Computed values

Sr2CaF6 (P-3m1), (11-20) surface, 3.9 Å film / GGA-PBEsol / IP: 7.05 eV
diamond-cubic Ge (Fd-3m), (001) surface, 11.5 Å film, hydrogen-capped / GGA-PBE / IP: 4.69 eV
rock-salt RbF (Fm-3m), (001) surface, 8.6 Å film / GGA-PBE / IP: 5.70 eV
CuPt-type GaAs0.5Sb0.5, (11-20) slab, 6.3 Å thick layer / GGA-PBE / IP: 4.69 eV